Calculated properties

Within DFT (PBEsol), SrHg (Pm-3m) is found to have a logarithmic mean energy of the phonons that couple of 6.7 meV and a product of λ and the phonons' mean square energy of 25 meV². Within DFT (PBEsol), SnIn₄AgNa (#123) is found to have a logarithmic mean energy of the phonons that couple of 6.1 meV, a London penetration depth without defects of 42 nm, a coherence length without defects of 265 nm, a spread of the superconducting gap over the Fermi surface of 23 % and a product of λ and the phonons' mean square energy of 56 meV². Within DFT (PBEsol), CaC (#12) is found to have a logarithmic mean energy of the phonons that couple of 23.7 meV, a London penetration depth without defects of 69 nm, a coherence length without defects of 3429 nm, a product of λ and the phonons' mean square energy of 594 meV² and a depairing current density without defects of 1 MA/cm². Within DFT (PBEsol), Rh₂S (#225) is found to have a logarithmic mean energy of the phonons that couple of 11.3 meV, a London penetration depth without defects of 94 nm, a coherence length without defects of 21 nm, a spread of the superconducting gap over the Fermi surface of 64 %, a product of λ and the phonons' mean square energy of 325 meV² and a thermodynamic critical field at 0 K of 127 mT. Within DFT (PBEsol), ZrGa (I41/amd) is found to have a logarithmic mean energy of the phonons that couple of 17.1 meV and a product of λ and the phonons' mean square energy of 94 meV². Within DFT (PBEsol), PdRuHf₄ (#123) is found to have a logarithmic mean energy of the phonons that couple of 12.9 meV, a London penetration depth without defects of 56 nm, a coherence length without defects of 1065 nm and a product of λ and the phonons' mean square energy of 91 meV². RhYH₃ (#221) was studied in DFT (PBEsol), where its logarithmic mean energy of the phonons that couple equals 22.5 meV, its London penetration depth without defects equals 42 nm, its coherence length without defects equals 296 nm, its spread of the superconducting gap over the Fermi surface equals 20 % and its product of λ and the phonons' mean square energy equals 1430 meV². Within DFT (PBEsol), MoCoP2 (P63/mmc) is found to have a logarithmic mean energy of the phonons that couple of 19.7 meV, a London penetration depth without defects of 54 nm, a coherence length without defects of 295 nm, a spread of the superconducting gap over the Fermi surface of 85 % and a product of λ and the phonons' mean square energy of 342 meV². Heusler InAg₂Li was studied in DFT (PBEsol), where its logarithmic mean energy of the phonons that couple equals 7.3 meV, its London penetration depth without defects equals 28 nm, its coherence length without defects equals 8974 nm and its product of λ and the phonons' mean square energy equals 84 meV². Within DFT (PBEsol), LaAuSb2 (P4/nmm) is found to have a logarithmic mean energy of the phonons that couple of 9.1 meV, a London penetration depth without defects of 55 nm, a coherence length without defects of 759 nm, a spread of the superconducting gap over the Fermi surface of 110 % and a product of λ and the phonons' mean square energy of 66 meV². D023 TiAl3 (I4/mmm) was studied in r2SCAN meta-GGA, where its logarithmic mean energy of the phonons that couple equals 31.0 meV and its product of λ and the phonons' mean square energy in r2SCAN equals 174 meV². PbHgNa₂ (#216) was studied in DFT (PBEsol), where its logarithmic mean energy of the phonons that couple equals 5.2 meV and its product of λ and the phonons' mean square energy equals 19 meV². Within DFT (PBEsol), BiAuZr₆ (#200) is found to have a logarithmic mean energy of the phonons that couple of 14.8 meV, a London penetration depth without defects of 70 nm, a coherence length without defects of 912 nm and a product of λ and the phonons' mean square energy of 117 meV². ThSi2-type BaGe₂ (#141) was studied in DFT (PBEsol), where its logarithmic mean energy of the phonons that couple equals 9.6 meV, its London penetration depth without defects equals 96 nm, its coherence length without defects equals 71 nm, its spread of the superconducting gap over the Fermi surface equals 31 % and its product of λ and the phonons' mean square energy equals 114 meV². Within DFT (PBEsol), In₃Ni₂ (#164) is found to have a logarithmic mean energy of the phonons that couple of 14.3 meV and a product of λ and the phonons' mean square energy of 44 meV². SnInIr (#216) was studied in DFT (PBEsol), where its logarithmic mean energy of the phonons that couple equals 9.4 meV, its London penetration depth without defects equals 36 nm, its coherence length without defects equals 636 nm, its spread of the superconducting gap over the Fermi surface equals 50 % and its product of λ and the phonons' mean square energy equals 80 meV². Within DFT (PBEsol), Be₂Os (#227) is found to have a logarithmic mean energy of the phonons that couple of 20.0 meV, a London penetration depth without defects of 36 nm, a coherence length without defects of 291 nm, a spread of the superconducting gap over the Fermi surface of 59 % and a product of λ and the phonons' mean square energy of 469 meV². Within DFT (PBEsol), IrYP (#109) is found to have a logarithmic mean energy of the phonons that couple of 10.7 meV, a London penetration depth without defects of 71 nm, a coherence length without defects of 70 nm, a spread of the superconducting gap over the Fermi surface of 65 % and a product of λ and the phonons' mean square energy of 229 meV². L10 PtZn (P4/mmm) was studied in DFT (PBEsol), where its logarithmic mean energy of the phonons that couple equals 12.1 meV and its product of λ and the phonons' mean square energy equals 33 meV². Within DFT (PBEsol), MoTi₂Li (#225) is found to have a logarithmic mean energy of the phonons that couple of 17.8 meV, a London penetration depth without defects of 53 nm, a coherence length without defects of 764 nm and a product of λ and the phonons' mean square energy of 219 meV². Within DFT (PBEsol), Au₄LaSr (#44) is found to have a logarithmic mean energy of the phonons that couple of 6.6 meV, a London penetration depth without defects of 62 nm, a coherence length without defects of 1226 nm and a product of λ and the phonons' mean square energy of 34 meV². Within r2SCAN meta-GGA, PtGe₂ (#58) is found to have a logarithmic mean energy of the phonons that couple of 12.7 meV, a London penetration depth without defects in r2SCAN of 55 nm, a coherence length without defects in r2SCAN of 1127 nm and a product of λ and the phonons' mean square energy in r2SCAN of 127 meV². ReTa₃Hf₂ (#166) was studied in DFT (PBEsol), where its logarithmic mean energy of the phonons that couple equals 13.1 meV, its London penetration depth without defects equals 57 nm, its coherence length without defects equals 201 nm, its spread of the superconducting gap over the Fermi surface equals 73 % and its product of λ and the phonons' mean square energy equals 120 meV². ordered Ba₀.₅Ca₀.₅AlSi (#187) was studied in DFT (PBEsol), where its logarithmic mean energy of the phonons that couple equals 13.2 meV, its London penetration depth without defects equals 81 nm, its coherence length without defects equals 676 nm and its product of λ and the phonons' mean square energy equals 175 meV².